a-In-Zn-O (cation ratio In:Zn = 5:1), O atom (bonded to 4 In at 2.10 to 2.29 Å), non-defective cell, melt-quench realization 6 / r2SCAN meta-GGA (remark: such values missed their lab check; a learned potential made the glass) / ¹⁷O QCC (C_Q) 1.92 MHz / electric field gradient asymmetry parameter 0.79
ordered ZnSe₀.₂₅S₀.₇₅ (space group No. 215), point defect Sn_S, atomically ordered alloy / r2SCAN meta-GGA (remark: this charge state isn't settled) / Q_Bader(Sn), q = +1 0.09 e
surface-hydroxylated alpha-Al₂O₃(0001) with bridged OH groups at an areal density of 15.3 nm⁻², ordered monolayer of the silanetriol C11H27NO3Si (O-H* + R-Si(OH)3 → O-Si(OH)2R* + H2O, R = 11-aminoundecyl), packing density 5.11 molecules/nm², 1 per supercell / r2SCAN+rVV10 on rev-vdW-DF2 geometries (remark: this kind of calculation missed its lab check; such changes were mostly too negative; the silanes aren't cross-linked) / coating-induced vacuum level shift without band bending 0.80 eV
Al(C5H5)Cl2* → AlCl₂* + C5H5* over Al/Ir-terminated IrAl(110) / harmonic transition-state theory on RPBE//rev-vdW-DF2 (remark: an adsorbate's ring lies on the surface, and has nearly left its metal) / log10 of the forward rate constant in s⁻¹ at 200 °C 6.2 / log10 of the forward rate constant in s⁻¹ at 300 °C 7.7 / log10 of the forward rate constant in s⁻¹ at 400 °C 8.7
clean GaN (10-10), reaction NH3(g) → NH2* + H* (dissociative adsorption; NH2 goes to the B atom and H to the N atom) at two bonded surface atoms (bare B and bare N), 1.32 nm² simulation cell / rev-vdW-DF2//r2SCAN+rVV10 (remark: not checked against measurements; the adsorbed state is at another site) / adsorption energy before reaction, E(adsorbed) − E(separated) -1.58 eV
nickel disilicide (space group No. 225), substitutional vanadium impurity at the Ni site, element-rich limits at μ_i = μ_i(pure element) or where a vacancy formation energy reaches zero, other compounds neglected / r2SCAN meta-GGA (remark: not checked against measurements) / solution energy of V under Ni-rich conditions, relative to bulk V 0.41 eV / solution energy of V under Si-rich conditions, relative to bulk V 0.07 eV
clean amorphous HfO₂ with adsorbed PH₃, intact molecule, surface coverage 0.84 nm^-2 / rev-vdW-DF2//r2SCAN+rVV10 (remark: not checked against measurements; one small patch, and a learned potential made the glass) / E_ads (negative for stable adsorption) -0.98 eV
amorphous In-Ga-Zn oxide (In:Ga:Zn = 5:1:6), hydroxyl's O at an O vacancy holding two H (charge +2) / HSE06 ΔSCF on r2SCAN geometries (remark: a learned potential made the glass; some sites include a lasting rearrangement of the glass) / 1-sigma scatter of the oxygen 1s core-electron binding energy shift (ΔCEBE) across 7 sites 0.32 eV